cubic copper (553) (Fm-3m) (unreconstructed (111) vicinal) was studied in r2SCAN+rVV10 on rescaled PBEsol geometries (remark: not checked against measurements), where its E_vac − E_F equals 4.69 eV. When Cu (Fm-3m) is measured, the work function is 4.65 eV (clean metal electrode).
Ru(0001) with Co in a quarter of its top layer was studied in RPBE (remark: the added element's arrangement is assumed), where its E_vac − E_F equals 4.72 eV.
Within r2SCAN+rVV10//rev-vdW-DF2, orthorhombic rhodium silicide (001) (Pnma) (outer planes as cut: Rh/Si/Si/Rh at depths of 0.0/0.9/1.7/2.6 Å, axes: 5.6 × 3.1 × 6.4 Å) (remark: not checked against measurements) is found to have an E_vac − E_F of 4.60 eV.
Within rev-vdW-DF2, hexagonal Al5W (10-11) (P6_322) (outer planes as cut: Al/Al/Al/Al at depths of 0.0/0.3/0.6/0.9 Å, number 2 by rising energy of 2 such terminations, which differ deeper down) (remark: not checked against measurements) is found to have an E_vac − E_F of 4.72 eV.